Simulation summary

Mg2GaSbN4 (space group Pc), (110) surface by DFT (r2SCAN) (remark: may be polar) => surface energy 1.55 J/m²
Ca₃Sn₂O₇ (space group Cmc2₁, no. 36) by harmonic phonons in HSE06 (as a correction to r²SCAN's) => mean phonon frequency by HSE06 331 cm⁻¹, zero-point energy by HSE06 61.6 meV per atom, lowest phonon among the waves that double the cell (negative if imaginary) by HSE06 56 cm⁻¹, top of the phonon spectrum by HSE06 724 cm⁻¹, root-mean-square displacement of O along one axis at 0 K by HSE06 0.057 Å, mean force constant of O by HSE06 185 N/m